First-principles data

| Formula | Space group | Case | Method | Result |
|---|---|---|---|---|
| CuAlSnSe4 | I-4 | - | DFT-HSE06 | lattice parameter a 5.653 angstrom; c lattice constant 11.10 angstrom; density 4.918 g/cm^3; ⟨dNN⟩ 2.432 angstrom |
| HfCu4Cd | F-43m | - | MACE-MPA-0 (machine-learned potential) | bulk elastic modulus 125 GPa |
| Ca5Au4Mg | P4/mmm | - | SevenNet-0 (machine-learned potential) | frequency of the lowest Γ-point optical mode (negative values denote imaginary frequencies) 26.07 cm-1 |
| SrCaSnPbTe4 | P2/m | +2% uniaxial strain along [010] | DFT-HSE06 | longest Pb–neighbour distance in the first coordination sphere 3.302 angstrom; average transverse strain -0.576 % |